amorphous SiO2 with 4.1 OH per nm², C atom (in C4H10AlO; bonded to H, O and 2 C) of the adsorbed product of the step O-H* + AlMe2(OiPr) → O-AlMe(OiPr)* + CH4, coverage 0.69 per nm² by PBEsol ΔSCF on r2SCAN+rVV10 geometries (remark: not checked against measurements; one small patch, and a learned potential made the glass; the surface is metastable, as it has a lower form; the product may have lower forms) -> C 1s XPS chemical shift vs. C bonded to H, O and 2 C in gaseous dimethylaluminium isopropoxide 0.01 eV
clean (-111)-oriented monoclinic HfO2 surface, C atom (bonded to O and 2 C, and to O of the surface) of intact adsorbed acetone, surface coverage 0.76 nm⁻² by PBEsol ΔSCF on r2SCAN+rVV10 geometries (remark: not checked against measurements; a bond of the surface opens) -> core-level C 1s binding-energy shift (relative to C bonded to O and 2 C in gaseous acetone) -0.96 eV